Q: What does rVV10 give for C14H22CuN4 in P-1, no. 2 (at 1 GPa) (remark: doubtful: the cell isn't fully relaxed)?
A: The directionally averaged hole effective mass (harmonic mean) is 6.043 m0 and the maximum spin magnetic moment on a single atom is 0.550 μB.